formula & space group & case & theory & volume [A^3/atom] \\
\hline
CoCu$_2$Ni & P3m1 & -3% (0001) biaxial strain & EAM (force field) & 11.0 \\
Na3Cl2I & P-3m1 & +2.4% biaxial strain in the (0001) plane & PET-MAD-S 1.6 (machine-learned potential) & 26.1 \\
W2TaReS8 & P-6m2 & -1% uniaxial strain along [11-20] & r2SCAN+D3(BJ) & 18.2 \\
Al$_{12}$As$_8$PSb$_3$ & Cm & +1.5% (001) biaxial strain & PET-OMAD-S (machine-learned potential) & 24.5 \\